First-principles data

When the reaction Fe* + 2 Cl* + PMe3(g) → Fe vacancy + FeCl2(PMe3)(g) at a top Fe atom (originally bonded to 5 Cl) on FeCl2(10-14) (1.50 nm² cell) is calculated with r²SCAN+rVV10 (remark: not checked against measurements; includes a rearrangement of the surface; the vacancy's form may be peculiar to r2SCAN+rVV10), the overall energy of reaction per atom etched is 0.90 eV.

We ran harmonic transition-state theory on optB88-vdW//rev-vdW-DF2 on the reaction RhCl(CO)2* → Rh(CO)2* + Cl* on Rh(111) precovered with 6.0 NH per nm² (1.01 nm² cell) (remark: the same calculation in rev-vdW-DF2 missed its lab check on clean surfaces' barriers; the barrier may be too high, as the path starts above the reactants' lowest state; the saddle has no imaginary mode on a rigid slab; may be too fast, as any rise to the separated fragments isn't counted) and found that its log₁₀ of the reaction probability per gas-surface collision at 300 °C, without blocking by the layer is 0.0.

When gaseous MoO2ClI (name: chloroiododioxomolybdenum) is calculated with r²SCAN-D4//ωB97X-D3(BJ) (remark: not checked against measurements; includes a large, rough spin-orbit shift), the adiabatic ionisation potential (AIP) is 10.11 eV.

We ran transition-state theory on RPBE//r²SCAN+rVV10 on the etch step *Ru + *Br → RuBr(g) (the Ru is an adatom, and takes Br from the terrace) on Ru(0001) with 1.0 Br per nm² on its terrace (1.01 nm² cell) (remark: not checked against measurements; a structure isn't fully relaxed; the products lie above the transition state) and found that its log10 of the rate constant for crossing the barrier (in s⁻¹) at 25 °C is 6.9, its log10 of the rate constant for crossing the barrier (in s⁻¹) at 250 °C is 9.5 and its log10 of the rate constant for crossing the barrier (in s⁻¹) at 600 °C is 10.8.

When the reaction Si-N + NH3 → Si-NH2 + H-N of one molecule with one Si-N bond in Si3N4 glass (one site selected for a low-lying transition state and product, d(Si–N) = 1.65 Å, ∠Si–N–Si = 118° and 132° involving this bond, attacked Si with 4 N neighbors, leaving N with 3 Si) is calculated with r²SCAN+rVV10 (remark: not checked against measurements; a learned potential made the glass), the energy of the molecular precursor state relative to the gas-phase molecule plus the empty glass is -0.74 eV.

We ran r²SCAN+rVV10 on a 6-atom Sb cluster on bare α-Al2O3(0001) (lowest flat-lying form) (remark: the flat form isn't level) and found that its shortest intracluster Sb–Sb distance is 2.81 Å, its minimum distance to surface O atoms is 2.17 Å, its net Bader charge of the cluster is 0.04 e, its Σm_Hirshfeld over the cluster atoms (spin only) is 0.0 μ_B and its adhesion energy of the cluster to the support, without cluster relaxation energy (positive = attractive) is 4.09 eV.

We ran HSE06 on F at an interstitial site in cubic diamond (carbon) (charge state +1) (remark: from a small supercell, whose images affect the defect strongly; rough, as an atom is too loosely held to be harmonic) and found that its radial force constant k_r between F and each of its 2 nearest C neighbours is 32.8 eV/Å² and its spring constant for stretching between fluorine and the 3rd to 4th closest carbon atoms is 16.8 eV/Å².

We ran r²SCAN+rVV10 on anatase-phase TiO2 in which 1 La and 1 P replace Ti atoms in a cell of 8 formula units (minimum-energy configuration among those examined, symmetry P1, at zero applied stress, ideal anatase axes ordered a ≤ b) (remark: this method missed its lab check; the anatase cell is probably only metastable; the anatase cell is partly reconstructed) and found that its soft-mode wavenumber along a is 80 1/cm, its soft TO mode frequency for E ∥ b is 221 1/cm, its soft-mode frequency (E ∥ c) is 221 1/cm, its ratio of the soft-mode dielectric strength to the ionic permittivity along a is 0.12, its Δε_soft/ε_ion along b is 0.16 and its c-axis soft-mode contribution normalized to the c-axis ionic dielectric constant is 0.10.

We ran PBEsol on t-phase Hf0.5Zr0.5O2 (P42/nmc) with 6.25% Al (cation-site basis) and 1.56% compensating O vacancies (O-site basis) (epitaxially strained to the (001) plane of the polar phase at 0% biaxial strain, in its own lowest-energy orientation, single Hf15Zr15Al2O63 SQS) (remark: the same calculation in r2SCAN+rVV10 missed its lab check; the tetragonal cell is distorted, and is tetragonal only on average; functionals disagree widely) and found that its ε_r^S (static, mean) is 27.7, its strain-clamped static relative permittivity normal to the film, fourfold axis perpendicular to the film normal is 33.1, its ε_min^S (static, smallest principal value) is 19.1, its median principal value of the static relative permittivity tensor, constant strain is 29.5 and its ε_max^S (static, largest principal value) is 34.4.

We ran DD-RSH-CAM + a hydrogenic model with r²SCAN's band mass on Na at an interstitial site in GaSb (gallium antimonide) (remark: an unsure finite-size correction; a lower state may be missing; spin-orbit coupling matters here, and is left out; this method missed its lab check) and found that its E(0/1+) - E_VBM is 1.01 eV and its E_CBM - E(0/1+) is 0.00 eV.

When C dopant on the N sublattice at the (21-30)-plane 180° domain wall in wurtzite AlN (IDB* with kinks every 2½ cells, wall stepping by motion of these kinks, -2% biaxial strain perpendicular to the polar axis, charge state -1, one defect per 81 Å² of wall area) is calculated with HSE06 on r²SCAN+rVV10 geometries (remark: not checked against measurements), the domain-wall propagation barrier in the absence of the defect, at equal wall area is 1.235 eV.

We ran scalar-relativistic ωB97M-V on an isolated pair of neutral P and V atoms (lowest electronic state found, relative to the separate atoms) (remark: not checked against measurements) and found that its two-body interaction energy at 0.15 Å separation is 11777.4 eV, its two-body interaction energy at 0.2 Å separation is 6746.3 eV, its two-body interaction energy at 0.25 Å separation is 4307.9 eV, its two-body interaction energy at 0.3 Å separation is 2895.0 eV, its two-body interaction energy at 0.35 Å separation is 1967.4 eV and its two-body interaction energy at 0.4 Å separation is 1380.7 eV.